compound & symmetry & system & theory & result \\
\hline
BrCu$_2$S & I$\bar{4}$2d & - & DFT-HSE06 & ρ$_{calc}$ 4.78 g cm⁻³; energy relative to competing phases 78 meV/atom \\
Pb$_4$S$_5$Sn & R$\bar{3}$m & - & DFT-r2SCAN & ρ$_{calc}$ 7.01 g cm⁻³; energy relative to competing phases 23 meV/atom; cohesive energy 3.54 eV/atom \\
MgS$_2$Zn & Pna2$_1$ & temperature: 600, bands: hse06, carriers: holes, doping: 19 & strained cells' stresses (r²SCAN+rVV10) & P-wave modulus (AMSET input) 104 GPa \\
As$_4$Os & C2/m & - & r²SCAN with spin-orbit coupling & E$_{inv}$ (r2SCAN, negative for inverted bands) 0.04 eV \\